DFT results

With r2SCAN meta-GGA, we obtain for Pd12Cu6Ge [R-3, No. 148] an electrons per atom (filled shells, Pd 4d) of 9.4, a band centre from the Fermi level (filled shells, Pd 4d) of -2.70 eV, an electrons per atom (filled shells, Cu 3d) of 9.8, a band centre from the Fermi level (filled shells, Cu 3d) of -2.16 eV, an electrons per atom (filled shells, Ge 4s) of 1.4 and a band centre from the Fermi level (filled shells, Ge 4s) of -9.28 eV. With r2SCAN meta-GGA, we obtain for Ca8Al3 [P-1, No. 2] an elastic constant (C24) of 0.0 GPa, an elastic constant (C25) of 1.7 GPa, an elastic constant (C26) of -0.3 GPa, an elastic constant (C34) of 0.3 GPa, an elastic constant (C35) of -0.9 GPa and an elastic constant (C36) of -0.5 GPa.